Calculated properties

Compound, Symmetry, Method, Reflectance at 450 nm [%], Reflectance at 550 nm [%], Reflectance at 633 nm [%], Reflectance at 650 nm [%]
FeCo2Pt, I-4m2, r2SCAN, 60, 61, 62, 62
ZrAl2Si, I4/mmm, r2SCAN, 58, 55, 53, 52
Pd3PtAl4, R3, r2SCAN, 47, 45, 56, 58
Sc3CuZn2, Cmmm, r2SCAN, 43, 44, 45, 46
Mg6PtCu2, Immm, r2SCAN, 72, 78, 80, 80
Sr2NiGa7, P-4m2, r2SCAN, 54, 60, 60, 59
GaAlBi2, I-42d, r²SCAN+rVV10, 39, 38, 44, 45
Y4Ag3Al, P4/mmm, r2SCAN, 41, 51, 54, 54
Sc4CSe3, I4/mmm, r2SCAN, 29, 25, 22, 20
Pd2PtGa, P4/mmm, r2SCAN, 60, 65, 64, 64
Zr4VFe5, P4/mmm, r2SCAN, 50, 54, 55, 55
SrCaNi4Si2, P-6m2, r2SCAN, 48, 45, 49, 51
Pt3BBi, C2/m, r2SCAN, 55, 59, 59, 59
CaRh2IrGa4, R-3m, r2SCAN, 44, 53, 53, 52
Hf2IrAu3, P4mm, r2SCAN, 49, 47, 44, 44
CuPdS2, Pmna, r2SCAN, 36, 38, 37, 37
NiSn, P63/mmc, r2SCAN, 46, 55, 55, 55
Sc3Ga4Ge2, P-62m, r2SCAN, 53, 58, 58, 59
La4Bi2PSe, P2/m, r²SCAN+rVV10, 36, 34, 31, 31
Zr2As, Pnma, r2SCAN, 45, 48, 52, 52
Hg3Tl6SeS2, C2/m, r²SCAN+rVV10, 52, 43, 41, 40
CaAgGa2, Pnma, r2SCAN, 61, 58, 53, 53
Ba2Mg3Pt2, C2/m, r2SCAN, 44, 54, 57, 58
SrZnGe2, Cmcm, r2SCAN, 43, 49, 53, 54
Ti4ZnInO2, P-6m2, r2SCAN, 52, 58, 57, 57
Mg2AgSn, P21/m, r2SCAN, 65, 61, 64, 64
BaAg3Ga2, Cmcm, r2SCAN, 57, 55, 62, 64
MgPd4Sn3, I4/mmm, r2SCAN, 48, 56, 65, 68
BaAu2Al2, I4/mmm, r2SCAN, 63, 61, 62, 61
Mg2HfPt3, P-3m1, r2SCAN, 40, 62, 73, 74
HfPd6Au, P4/mmm, r2SCAN, 60, 55, 51, 50
Ca2CuZn3Ga4, P-4m2, r2SCAN, 52, 54, 68, 69